Formula, Symmetry, Case, Theory, Result
Fe4CoNi2, Fmm2, ε_biax = +2% in the (001) plane, PET-OMat-S (machine-learned potential), "energy relative to the unstrained cell 8.020 meV/atom; mean in-plane stress, positive in tension 5.438 GPa"
CrNi6Sn, P4/mmm, "uniaxially strained by +2% along [001], zero transverse strain", DFT-PBEsol, "energy relative to the unstrained cell 3.884 meV/atom; uniaxial stress, positive in tension 5.390 GPa"
Hf2TaCo9, R-3m, ε_biax = +2.25% in the (0001) plane, PET-OMAD-S (machine-learned potential), "energy relative to the unstrained cell 16.88 meV/atom; mean in-plane stress, positive in tension 9.410 GPa"
manganese diboride, P6/mmm, "uniaxially strained by +2.4% along [0001], zero transverse strain", MACE-MPA-0 (machine-learned potential), "energy relative to the unstrained cell 3.120 meV/atom; uniaxial stress, positive in tension 5.550 GPa"